Calculated properties

The Te(S) defect (next to 2 Cu and 2 Ge) in copper germanium sulfide (Cu₂GeS₃) (space group Imm2) (substituted fraction x = 1/15) was studied in DFT (r2SCAN), where its unit-cell edge length a equals 3.779 Å, its length of lattice vector b equals 11.18 Å, its unit-cell edge length c equals 5.339 Å, its mean distance between the dopant and its 4 nearest neighbours equals 2.582 Å and its ΔV_atom/V_atom equals 2.722 %.
The Te(As) defect in Sb₃AsSe₆ (space group P2₁/m) (substituted fraction x = 1/4) was studied in r²SCAN+D3(BJ), where its unit-cell edge length a equals 11.85 Å, its length of lattice vector b equals 3.981 Å, its unit-cell edge length c equals 12.47 Å, its mean distance between the dopant and its 3 nearest neighbours equals 2.684 Å and its ΔV_atom/V_atom equals 1.522 %.
germanium dioxide (GeO₂) (space group Ama2) was studied in hybrid DFT (HSE06), where its unit-cell edge length a equals 8.648 Å, its length of lattice vector b equals 9.063 Å and its unit-cell edge length c equals 5.138 Å.
The As(S) defect (next to 3 Pt) in ZrPt₂S₂Se₄ (space group P3m1) (As doping level: 25%) was studied in r²SCAN+D3(BJ), where its unit-cell edge length a equals 3.708 Å, its unit-cell edge length c equals 16.36 Å, its mean distance between the dopant and its 3 nearest neighbours equals 2.453 Å and its ΔV_atom/V_atom equals 0.227 %.
The Re(Ti) defect in anti-CdI2-type dititanium oxide (substituted fraction x = 1/18) was studied in DFT (r2SCAN), where its unit-cell edge length a equals 2.936 Å, its unit-cell edge length c equals 4.928 Å, its mean distance between the dopant and its 3 nearest neighbours equals 2.396 Å and its ΔV_atom/V_atom equals 1.316 %.
The S(O) defect in SrBi₂O₆ (space group P-31m) (substituted fraction x = 1/18) was studied in DFT (r2SCAN), where its unit-cell edge length a equals 5.611 Å, its unit-cell edge length c equals 5.463 Å, its mean distance between the dopant and its 2 nearest neighbours equals 2.522 Å and its ΔV_atom/V_atom equals 3.299 %.
Within r²SCAN+D3(BJ), NbW4S10 (space group Cm) is found to have a unit-cell edge length a of 12.29 Å, a length of lattice vector b of 3.209 Å, a unit-cell edge length c of 14.33 Å, a mass per unit volume of 7.035 g/cc, a ⟨d_NN⟩ of 2.405 Å and a β (conventional cell) of 106.4 deg.
The Sn(As) defect (site 2 of 2) in Ca₈As₅S (space group I-4) (substituted fraction x = 1/10) was studied in DFT (r2SCAN), where its unit-cell edge length a equals 8.885 Å, its unit-cell edge length c equals 9.142 Å and its ΔV_atom/V_atom equals 3.061 %.
Within DFT (r2SCAN), LiH2OCl (space group Pmma) is found to have a unit-cell edge length a of 5.812 Å, a length of lattice vector b of 3.816 Å and a unit-cell edge length c of 5.036 Å.
Within DFT (r2SCAN), Co₂CuAl₄ (space group I4/mmm) is found to have a unit-cell edge length a of 2.764 Å, a unit-cell edge length c of 24.28 Å, a mass per unit volume of 5.181 g/cc, a ⟨d_NN⟩ of 2.510 Å and a shortest nearest-neighbor distance of 2.398 Å.
Within DFT (r2SCAN), Cd substituting for In (3-fold site) in In2S (space group R-3m) (1 in 16) is found to have a unit-cell edge length a of 3.929 Å, a unit-cell edge length c of 33.90 Å, a mean distance between the dopant and its 3 nearest neighbours of 2.770 Å and a ΔV_atom/V_atom of -0.210 %.
Nb18AlB35 (space group R3m) was studied in DFT (r2SCAN), where its unit-cell edge length a equals 9.394 Å and its unit-cell edge length c equals 19.98 Å.
Within DFT (r2SCAN), SrAuAs (space group P63/mmc) is found to have a unit-cell edge length a of 4.489 Å and a unit-cell edge length c of 8.522 Å.
Within DFT (PBEsol), La substituting for Ba in Ba2EuSbO6 (space group Fm-3m) (1 in 8) is found to have a unit-cell edge length a of 8.480 Å, a mean distance between the dopant and its 12 nearest neighbours of 2.880 Å and a ΔV_atom/V_atom of 0.108 %.
Within DFT (r2SCAN), CdHg₂ZnS₄ (space group I-42m) is found to have a unit-cell edge length a of 5.785 Å and a unit-cell edge length c of 11.51 Å.
La₇Ni₁₆ (space group Fmm2) was studied in DFT (r2SCAN), where its unit-cell edge length a equals 10.28 Å, its length of lattice vector b equals 10.29 Å and its unit-cell edge length c equals 14.37 Å.
Co substituting for Zr in Ruddlesden-Popper Ba2ZrO4 (space group I4/mmm) (1 in 5) was studied in DFT (r2SCAN), where its unit-cell edge length a equals 4.154 Å, its unit-cell edge length c equals 13.43 Å, its mean distance between the dopant and its 6 nearest neighbours equals 2.002 Å and its ΔV_atom/V_atom equals -2.325 %.
Mg₄RhAu₂Ag (space group R-3m) was studied in DFT (r2SCAN), where its unit-cell edge length a equals 4.546 Å and its unit-cell edge length c equals 22.46 Å.
Within DFT (r2SCAN), Zr substituting for Y in CaYRh4Ge4 (space group P4/mmm) (1 in 4) is found to have a unit-cell edge length a of 4.109 Å, a unit-cell edge length c of 10.34 Å, a mean distance between the dopant and its 16 nearest neighbours of 3.202 Å and a ΔV_atom/V_atom of -0.936 %.
Within DFT (r2SCAN), TaRhNi₂ (space group Amm2) is found to have a unit-cell edge length a of 4.243 Å, a length of lattice vector b of 5.352 Å and a unit-cell edge length c of 9.078 Å.
Within DFT (r2SCAN), the Ag(Cu) defect in VCuGa₂ (space group P4/mmm) (substituted fraction x = 1/8) is found to have a unit-cell edge length a of 3.865 Å, a unit-cell edge length c of 3.625 Å, a mean distance between the dopant and its 12 nearest neighbours of 2.727 Å and a ΔV_atom/V_atom of 1.550 %.
Within DFT (PBEsol), the Sb(Te) defect (site 3 of 4) in a sheet of Hf₅Se₆Te₄ (substituted fraction x = 1/8) is found to have a unit-cell edge length a of 3.748 Å, a length of lattice vector b of 16.47 Å, a vertical distance between the top and bottom atoms of 3.844 Å, a mean distance between the dopant and its 3 nearest neighbours of 2.859 Å and a relative variation of the area per atom of -0.190 %.
The Si(Sb) defect in Ga₅AlP₄Sb₂ (space group Pmm2) (substituted fraction x = 1/8) was studied in DFT (r2SCAN), where its unit-cell edge length a equals 3.963 Å, its length of lattice vector b equals 12.03 Å, its unit-cell edge length c equals 5.692 Å, its mean distance between the dopant and its 4 nearest neighbours equals 2.384 Å and its ΔV_atom/V_atom equals -1.239 %.
Within DFT (r2SCAN), the In(Cd) defect (site 1 of 4) in Cd₆S₅Se (space group R3) (substituted fraction x = 1/12) is found to have a unit-cell edge length a of 7.293 Å, a unit-cell edge length c of 20.60 Å, a mean distance between the dopant and its 4 nearest neighbours of 2.590 Å and a ΔV_atom/V_atom of 1.569 %.